Task: estimate the LDA result for cubic Mn₃Si (manganese silicide) in No. 221.
Answer: DOS near EF (about ±0.2 eV) 1.180 states/eV per atom, Fermi velocity averaged over the Fermi surface 1.779 10⁵ m/s, spin polarization near the Fermi level 62.65 % and highest spin moment of any atom 1.614 Bohr magnetons
In the lab, Mn3Si (D0_3, Fm-3m) shows an ordered moment of 0.19 μB (for Mn, 4.2 K, B/D sites).

Q: What does PBEsol give for hexagonal In₂CoSn intermetallic in No. 194?
A: The DOS near EF (about ±0.2 eV) is 0.729 states/eV per atom, the spin polarization near the Fermi level is -4.38 % and the highest spin moment of any atom is 0.656 Bohr magnetons.

Q: What does PBEsol give for trigonal TiMoSi₃C₅ in No. 156?
A: The DOS near EF (about ±0.2 eV) is 0.331 states/eV per atom.

Q: What does HISS give for Pt3Ag5 in R-3m (remark: doubtful)?
A: The DOS near EF (about ±0.2 eV) is 0.256 states/eV per atom.

Q: What does r²SCAN give for VRu2Zn in P4/mmm (at 8 GPa)?
A: The DOS near EF (about ±0.2 eV) is 0.615 states/eV per atom and the Fermi velocity averaged over the Fermi surface is 3.817 10⁵ m/s.

Task: estimate the PBEsol+SOC result for NbFe4Pd in F-43m.
Answer: DOS near EF (about ±0.2 eV) 1.072 states/eV per atom, highest spin moment of any atom 1.978 Bohr magnetons and largest orbital moment magnitude on any atom 0.052 Bohr magnetons

Q: What does PBEsol give for beta-Sn ((100) plane strained biaxially by +1.2%)?
A: The DOS near EF (about ±0.2 eV) is 0.466 states/eV per atom, the Fermi velocity averaged over the Fermi surface is 12.72 10⁵ m/s, the direction-averaged ωp is 9.095 eV, the product of resistivity and electron mean free path, averaged over directions is 8.338 10⁻¹⁶ Ω m², the energy difference ΔE with respect to the unstrained lattice is 0.026 meV atom⁻¹ and the direction-averaged in-plane stress σip (positive for tension) is 0.287 GPa.

Q: What does r²SCAN give for cubic Pd₃In intermetallic in No. 221 ((111) plane strained biaxially by -0.75%)?
A: The DOS near EF (about ±0.2 eV) is 0.725 states/eV per atom, the Fermi velocity averaged over the Fermi surface is 3.877 10⁵ m/s, the energy difference ΔE with respect to the unstrained lattice is 1.542 meV atom⁻¹ and the direction-averaged in-plane stress σip (positive for tension) is -2.096 GPa.

Q: What does vdW-DF2 give for tetragonal AgAl₄ intermetallic in No. 87?
A: The DOS near EF (about ±0.2 eV) is 0.340 states/eV per atom.

Task: estimate the MVS result for orthorhombic MnCoPtNi intermetallic in No. 47 ((001) plane strained biaxially by -0.75%).
Answer: DOS near EF (about ±0.2 eV) 0.890 states/eV per atom, Fermi velocity averaged over the Fermi surface 3.418 10⁵ m/s, spin polarization near the Fermi level -62.98 % and highest spin moment of any atom 3.675 Bohr magnetons

Task: estimate the optPBE-vdW result for Sc2B in P-3m1.
Answer: DOS near EF (about ±0.2 eV) 1.093 states/eV per atom and Fermi velocity averaged over the Fermi surface 1.999 10⁵ m/s

Q: What does HSEsol give for Na3O4F in I4/mmm?
A: The DOS near EF (about ±0.2 eV) is 0.474 states/eV per atom.

Q: What does TM give for NiCuIn in Imma?
A: The DOS near EF (about ±0.2 eV) is 0.434 states/eV per atom.

Task: estimate the vdW-DF3-opt2 result for MgCdPd3Si in R3m (+1.6% uniaxial strain along [1-100], other dimensions held).
Answer: DOS near EF (about ±0.2 eV) 0.226 states/eV per atom, energy difference ΔE with respect to the unstrained lattice 2.279 meV atom⁻¹ and longitudinal stress in uniaxial tension (+) or compression (−) 3.044 GPa

Task: estimate the HISS result for trigonal ZnNiSb₂ (zinc nickel antimonide) in No. 164.
Answer: DOS near EF (about ±0.2 eV) 0.318 states/eV per atom and Fermi velocity averaged over the Fermi surface 7.132 10⁵ m/s

Task: estimate the r²SCAN result for trigonal SnSiC in No. 164 (uniaxially strained by +3% along [11̄00]).
Answer: DOS near EF (about ±0.2 eV) 0.076 states/eV per atom, energy difference ΔE with respect to the unstrained lattice 9.276 meV atom⁻¹ and longitudinal stress in uniaxial tension (+) or compression (−) 5.384 GPa

Task: estimate the vdW-DF-cx result for cubic Co₄Ti₃Al intermetallic in No. 229.
Answer: DOS near EF (about ±0.2 eV) 0.917 states/eV per atom, spin polarization near the Fermi level 22.09 % and highest spin moment of any atom 0.505 Bohr magnetons

Q: What does PBEsol give for hexagonal TiPdGe (titanium palladium germanide) in No. 189 (uniaxially strained by -1% along [112̄0])?
A: The DOS near EF (about ±0.2 eV) is 0.564 states/eV per atom, the energy difference ΔE with respect to the unstrained lattice is 0.855 meV atom⁻¹ and the longitudinal stress in uniaxial tension (+) or compression (−) is -1.621 GPa.

Q: What does PBEsol give for SrCa2Si in P4/mmm (remark: doubtful)?
A: The DOS near EF (about ±0.2 eV) is 0.808 states/eV per atom.

Task: estimate the PBEsol result for tetragonal In₂NAs in No. 115 ((001)-plane biaxial strain: -2.4%, cell clamped out of plane).
Answer: DOS near EF (about ±0.2 eV) 0.216 states/eV per atom, Fermi velocity averaged over the Fermi surface 3.135 10⁵ m/s, energy difference ΔE with respect to the unstrained lattice 14.64 meV atom⁻¹ and direction-averaged in-plane stress σip (positive for tension) -4.870 GPa

Task: estimate the r²SCAN result for FePt2Ni in P4/mmm (-0.5% biaxial strain in the (001) plane).
Answer: DOS near EF (about ±0.2 eV) 0.576 states/eV per atom, Fermi velocity averaged over the Fermi surface 4.440 10⁵ m/s, spin polarization near the Fermi level -52.86 %, highest spin moment of any atom 3.493 Bohr magnetons, energy difference ΔE with respect to the unstrained lattice 0.616 meV atom⁻¹ and direction-averaged in-plane stress σip (positive for tension) -1.562 GPa

Q: What does AM05 give for tetragonal Au₂HgGeTe₄ in No. 121 (uniaxially strained by +0.5% along [100])?
A: The DOS near EF (about ±0.2 eV) is 0.150 states/eV per atom.

Task: estimate the r²SCAN result for rhombohedral Ba₂AgCu intermetallic in No. 160 ((112̄0) plane strained biaxially by -3%).
Answer: DOS near EF (about ±0.2 eV) 0.687 states/eV per atom, Fermi velocity averaged over the Fermi surface 3.673 10⁵ m/s, energy difference ΔE with respect to the unstrained lattice 7.090 meV atom⁻¹ and direction-averaged in-plane stress σip (positive for tension) -0.987 GPa

Q: What does rVV10 give for trigonal Ti₃S₃Se₂Te in No. 156?
A: The DOS near EF (about ±0.2 eV) is 0.696 states/eV per atom.